r2SCAN+rVV10 run on m-lanthanum niobate, Se on the Nb site, 1 in 4 finished: ΔE_sub = 8.78 eV
BLYP run on cubic perovskite strontium titanate, Ir on the Sr site, 1 in 8 (remark: doubtful: it includes the strain energy of another functional's geometry) finished: ΔE_sub = 11.07 eV
DFT-PBEsol run on enargite-type copper selenophosphate, Te on the Cu site (site 2 of 2), 1 in 12 finished: ΔE_sub = 1.86 eV
r2SCAN+SOC run on platinum bismuth selenide PtBiSe (space group P2_13, #198), Pb on the Bi site, 1 in 8 (remark: doubtful: it includes the strain energy of another functional's geometry) finished: ΔE_sub = -0.32 eV
DFT-PBEsol run on ordered In3Se1.5S2.5 (space group R3m, #160), Cd on the In site (next to 4 S), 1 in 12 finished: ΔE_sub = -0.65 eV
SevenNet-0 (machine-learned potential) run on calcium titanate-type magnesium aluminate, As on the O site (next to 4 Al), 1 in 40 finished: ΔE_sub = 10.42 eV
DFT-r2SCAN run on TiWCo4 intermetallic (space group P-6m2, #187), vanadium on the Ti site, 1 in 6 finished: ΔE_sub = 0.50 eV
DFT-r2SCAN run on Ta4WSe10, Sb substituting for Ta (site 4 of 4) in a sheet, 1 in 8 finished: ΔE_sub = 3.42 eV
DFT-HSE06 run on Lu4B3C4 (space group P2/m), Se substituting for C (site 2 of 2), 1 in 16 (remark: doubtful: the cells may differ in a second way, such as a distortion that only some of them made, so their differences needn't come from the stated change) finished: ΔE_sub = 0.75 eV
DFT-PBEsol run on HfCuSn intermetallic (space group P4/nmm, #129), Zr on the Hf site, 1 in 8 finished: ΔE_sub = -0.41 eV
DFT (LDA) run on zinc sulfide (ZnS) (space group P3m1, #156), Se on the Zn site (site 1 of 8), 1 in 24 (remark: doubtful: it includes the strain energy of another functional's geometry) finished: ΔE_sub = 3.62 eV
r2SCAN+D3(BJ)-ATM run on scheelite-type hafnium germanate, As on the O site, 1 in 16 (remark: doubtful: it includes the strain energy of another functional's geometry) finished: ΔE_sub = 8.42 eV
PET-OMat-S (machine-learned potential) run on Al3B3As4Sb2 (space group P3m1, #156), P on the As site (site 2 of 4), 1 in 12 finished: ΔE_sub = 0.00 eV
PET-OMat-S (machine-learned potential) run on Ag3Cu5 intermetallic (space group P4mm, #99), Pd on the Ag site (site 2 of 3), 1 in 12 finished: ΔE_sub = -0.59 eV
r2SCAN+D3(BJ)-ATM run on rubidium lutetium fluoride Rb3LuF6 (space group C2/m, #12), O on the F site (3-fold site), 1 in 18 finished: ΔE_sub = 4.09 eV
DFT-HSE06 run on ScGaAl2N4 (space group Cmmm), Ge substituting for Ga, 1 in 4 (remark: doubtful: it includes the strain energy of another functional's geometry) finished: ΔE_sub = 2.62 eV
MS-B86bl run on Ba4Sb3 (space group I-43d), Sr substituting for Ba, 1 in 16 finished: ΔE_sub = 0.16 eV
DFT-HSE06 run on LaIrSn intermetallic (space group P31m, #157), Zn on the Sn site, 1 in 9 finished: ΔE_sub = 1.07 eV
DFT (LDA) run on rubidium sodium magnesium fluoride Rb2NaMgF6 (space group I4/mmm, #139), Cs on the Rb site, 1 in 6 (remark: doubtful: it includes the strain energy of another functional's geometry) finished: ΔE_sub = -0.12 eV
MACE-MPA-0 (machine-learned potential) run on wurtzite magnesium selenide (space group P6_3mc, #186), Ga on the Mg site, 1 in 24 finished: ΔE_sub = 1.99 eV
DFT-PBEsol run on Fe5Al6 intermetallic (space group C2/m, #12), Ni on the Fe site (8-fold site), 1 in 15 finished: ΔE_sub = -0.93 eV
SOGGA run on strontium zinc bismuth fluoride SrZnBiF (space group P4/nmm, #129), Si on the Bi site, 1 in 8 finished: ΔE_sub = 0.12 eV
r2SCAN+D3(BJ) run on Cd6SSe3Te2 (space group Pm, #6), Sb on the Te site (site 1 of 2), 1 in 8 (remark: doubtful: it includes the strain energy of another functional's geometry) finished: ΔE_sub = 1.73 eV
SCAN run on AcSrO2I (space group I4mm, #107), Te on the I site, 1 in 5 (remark: doubtful: it includes the strain energy of another functional's geometry) finished: ΔE_sub = 2.38 eV